Calculated properties

Within DFT (PBEsol), Zn₃PbSn₂As₃P₃ (Pmm2, orthorhombic) (remark: doubtful: it includes the strain energy of another functional's geometry) is found to have a ΔE_mix vs. P4̄m2 Zn₃PbSn₂P₆ and P4̄m2 Zn₃PbSn₂As₆ of 6.069 meV atom⁻¹.